crystal & method & d$_{min}$(Si–Rh), adsorbate Si to surface Rh [Å] & d$_{min}$(Cl–Rh), adsorbate Cl to surface Rh [Å] & Si–H bond distance in the adsorbate [Å] & Si–Cl bond distance in the adsorbate [Å] \\
\hline
SiHCl adsorbed on Rh(100) & rev-vdW-DF2 & 2.28 & 2.53 & 1.50 & 2.28 \\